First-principles data

Within PET-MAD-S 1.6 (machine-learned potential), Ga2BiSb (Pmm2, orthorhombic) is found to have a relative energy vs. the P-4m2 ordering with 17% heteroatomic pairs of 2.619 meV per atom.